Calculated properties

compound & system & functional & remark & result \\
\hline
a-Al$_2$O$_3$ surface terminated by OH (7.2 nm⁻²), with Ru(dmbd)(CO)$_2$ chemisorbed through loss of CO from Ru(dmbd)(CO)$_3$ & reaction Ru(dmbd)(CO)2* + H2 → Ru(dmbd)(CO)2(H2) (which leaves the surface), 1.11 nm² cell, gas at 10 Pa & transition-state theory on HSE06-D3(BJ)//r2SCAN+rVV10 & not checked against measurements; one patch of a glass that a learned potential made; the slab has a lower form & log10 of net reaction events per site per second at 150 °C, disregarding competing reactions -3.9; log10 of net reaction events per site per second at 250 °C, disregarding competing reactions -2.3; log10 of net reaction events per site per second at 350 °C, disregarding competing reactions -1.2; log10 of net reaction events per site per second at 450 °C, disregarding competing reactions -0.5 \\
amorphous Si$_3$N$_4$, surface groups: 4.3 NH$_2$/nm² + 4.3 NH/nm² & reaction [C5H7O2]* + HfCpCl3 → Cl* + [C5H7O2]Hf(C5H5)Cl2 (HfCpCl3 = trichloro(cyclopentadienyl)hafnium) at a full inhibitor layer of acetylacetone (enol) (bound by Hacac + NH2* → C5H7O2* + NH3; 3.4 per nm²), 1.16 nm² cell, gas at 10 Pa & transition-state theory on HSE06-D3(BJ)//r2SCAN+rVV10 & not checked against measurements; from a constrained structure, not a true saddle; its edge-sharing tetrahedra may be unusually reactive; one patch of a glass that a learned potential made; the final products' energy is unknown; the slab has a lower form; with estimated vibrations & log10 of net reaction events per site per second at 150 °C, disregarding competing reactions -44.4; log10 of net reaction events per site per second at 250 °C, disregarding competing reactions -36.6; log10 of net reaction events per site per second at 350 °C, disregarding competing reactions -31.3 \\
amorphous HfO$_2$ with 6.7 OH/nm² & reaction O-H* + Hf(NEtMe)4 → O-Hf(NEtMe)3* + HNEtMe (Hf(NEtMe)4 = tetrakis(ethylmethylamido)hafnium) at a full inhibitor layer of butanethiol (bound by BuSH + OH* → C4H9S* + H2O; 3.3 per nm²), less one molecule per cell,, 1.19 nm² cell, gas at 10 Pa & transition-state theory on ωB97M-V//r2SCAN+rVV10 & not checked against measurements; one patch of a glass that a learned potential made; with estimated vibrations & log10 of net reaction events per site per second at 150 °C, disregarding competing reactions 4.1; log10 of net reaction events per site per second at 250 °C, disregarding competing reactions 4.0; log10 of net reaction events per site per second at 350 °C, disregarding competing reactions 3.3 \\
amorphous TiO$_2$ with 4.1 OH/nm² & reaction Ru(tmm)(CO)3 → Ru(tmm)(CO)2* + CO (Ru(tmm)(CO)3 = tricarbonyl(trimethylenemethane)ruthenium) at a full inhibitor layer of acetylacetone (enol) (bound by Hacac + OH* → C5H7O2* + H2O; 2.0 per nm²), less one molecule per cell,, 1.46 nm² cell, gas at 10 Pa & transition-state theory on r2SCAN+rVV10 & not checked against measurements; from a constrained structure, not a true saddle; one patch of a glass that a learned potential made; with estimated vibrations & log10 of net reaction events per site per second at 150 °C, disregarding competing reactions -15.0; log10 of net reaction events per site per second at 250 °C, disregarding competing reactions -12.3; log10 of net reaction events per site per second at 350 °C, disregarding competing reactions -10.5 \\
hydroxylated monoclinic ZrO2(-111), with 4.5 bridging OH per nm² & reaction O-H* + MoCl5 → O-MoCl4* + HCl at a full inhibitor layer of acetylacetone (enol) (bound by Hacac + OH* → C5H7O2* + H2O; 3.0 per nm²), 1.33 nm² cell, gas at 10 Pa & transition-state theory on rev-vdW-DF2//r2SCAN+rVV10 & not checked against measurements; an unconfirmed saddle; the adsorbed precursor is ionized, so this holds only at about one per cell; with estimated vibrations & log10 of net reaction events per site per second at 250 °C, disregarding competing reactions -15.7; log10 of net reaction events per site per second at 400 °C, disregarding competing reactions -12.3; log10 of net reaction events per site per second at 550 °C, disregarding competing reactions -10.1 \\
amorphous SiO$_2$ with 4.1 OH/nm² & reaction O-H* + Ru(EtCp)2 → O-Ru(EtCp)* + EtCpH (Ru(EtCp)2 = bis(ethylcyclopentadienyl)ruthenium) at a full inhibitor layer of dichlorodimethylsilane (bound by SiMe2Cl2 + H* → SiC2H6Cl* + HCl; 2.8 per nm²), 1.45 nm² cell, gas at 10 Pa & transition-state theory on ωB97M-V//r2SCAN+rVV10 & not checked against measurements; one patch of a glass that a learned potential made; the slab has a lower form; with estimated vibrations & log10 of net reaction events per site per second at 150 °C, disregarding competing reactions -25.0; log10 of net reaction events per site per second at 250 °C, disregarding competing reactions -20.9; log10 of net reaction events per site per second at 350 °C, disregarding competing reactions -18.0 \\
bare W(110) & reaction [C5H4N]* + Ru(EtCp)2 → EtCp* + [C5H4N]Ru(EtCp)* (Ru(EtCp)2 = bis(ethylcyclopentadienyl)ruthenium) at a full inhibitor layer of pyridine (bound by pyridine → C5H4N* + ½ H2; 4.7 per nm²), 1.48 nm² cell, gas at 10 Pa & transition-state theory on optB88-vdW//r2SCAN+rVV10 & not checked against measurements; from a constrained structure, not a true saddle; the final products' energy is unknown; with estimated vibrations & log10 of net reaction events per site per second at 150 °C, disregarding competing reactions -63.6; log10 of net reaction events per site per second at 250 °C, disregarding competing reactions -51.8; log10 of net reaction events per site per second at 350 °C, disregarding competing reactions -43.7 \\
bare molybdenum(110) & reaction [C4H7O]* + Mo(PhEt)2 → [C4H7O]Mo(PhEt)* + PhEt (Mo(PhEt)2 = bis(ethylbenzene)molybdenum) at a full inhibitor layer of butanal (bound by butanal → C4H7O* + ½ H2; 5.9 per nm²), less one molecule per cell,, 1.54 nm² cell, gas at 10 Pa & transition-state theory on rev-vdW-DF2//r2SCAN+rVV10 & not checked against measurements; from a constrained structure, not a true saddle; the true top may be higher; with estimated vibrations & log10 of net reaction events per site per second at 150 °C, disregarding competing reactions -33.9; log10 of net reaction events per site per second at 250 °C, disregarding competing reactions -27.9; log10 of net reaction events per site per second at 350 °C, disregarding competing reactions -23.7 \\